Crystal; System; Theory; Remark; Result
formation of CoH2(CO)3 from Co(CO)3 and H2 by gas-phase oxidative addition; -; ωB97X-D3(BJ); -; "Hirshfeld charge of Co in the first reactant 0.06 e; reacting H–H bond distance in reactant 2 0.76 Å; Mayer bond order for the H-H bond of the second reactant that undergoes reaction 1.00"
the gas-phase oxidative addition CoCl2 + H2 → CoH2Cl2; -; ωB97X-D3(BJ); -; "Hirshfeld charge of Co in the first reactant 0.44 e; reacting H–H bond distance in reactant 2 0.76 Å; Mayer bond order for the H-H bond of the second reactant that undergoes reaction 1.00"
formation of CoH(CH2CHCH2)(NH2)(CO)2 from Co(CH2CHCH2)(CO)2 and NH3 by gas-phase oxidative addition; -; ωB97X-D3(BJ); -; "Hirshfeld charge of Co in the first reactant -0.01 e; d(N–H) of the reacting bond in the second reactant 1.01 Å; Mayer bond order of the reacting N-H bond in the second reactant 1.00; q(N) (Hirshfeld, second reactant) -0.33 e"
gas-phase oxidative addition CoCp(CO) + CH3OH → CoH(CH3O)Cp(CO); -; ωB97X-D3(BJ); -; "Hirshfeld charge of Co in the first reactant 0.15 e; d(O–H) of the reacting bond in the second reactant 0.96 Å; Mayer bond order of the reacting O-H bond in the second reactant 0.98; q(O) (Hirshfeld, second reactant) -0.26 e"
the gas-phase oxidative addition CoCp(CO) + H2 → CoH2Cp(CO); -; ωB97X-D3(BJ); -; "Hirshfeld charge of Co in the first reactant 0.15 e; reacting H–H bond distance in reactant 2 0.76 Å; Mayer bond order for the H-H bond of the second reactant that undergoes reaction 1.00"
gas-phase reaction CoCp(CO) + SiH3OH → CoH(OSiH3)Cp(CO); "second reactant: a molecular model of a lone silanol, in its smallest model; surface modeled: silica"; ωB97X-D3(BJ); -; "Hirshfeld charge of Co in the first reactant 0.15 e; d(H–O) of the reacting bond in the second reactant 0.96 Å; Mayer bond order of the reacting H-O bond in the second reactant 0.94"
formation of CoH(OH)(CO)2(NO) from Co(CO)2(NO) and H2O by gas-phase oxidative addition; -; ωB97X-D3(BJ); spin-contaminated; Hirshfeld charge of Co in the first reactant 0.10 e
formation of CoH(NH2)(CO)3 from Co(CO)3 and NH3 by gas-phase oxidative addition; -; ωB97X-D3(BJ); -; "Hirshfeld charge of Co in the first reactant 0.06 e; d(N–H) of the reacting bond in the second reactant 1.01 Å; Mayer bond order of the reacting N-H bond in the second reactant 1.00; q(N) (Hirshfeld, second reactant) -0.33 e"